DFT results

Formula & System & Functional & Remark & Mean absolute C_Q(¹⁷O) (all sites) [MHz] & Average absolute nuclear quadrupole coupling constant (C_Q) of ¹⁷O for the 74 sites with 3-fold metal coordination [MHz] & Average absolute nuclear quadrupole coupling constant (C_Q) of ¹⁷O for the 22 sites with 4-fold metal coordination [MHz] \\
\hline
low-density a-InGaZnO$_{4}$ model with ρ = 4.75 g·cm⁻³ & 96 O atoms, no defects, quench #8 & LAK on r²SCAN geometries & such values missed their lab check; a learned potential made the glass & 4.12 & 4.53 & 2.72 \\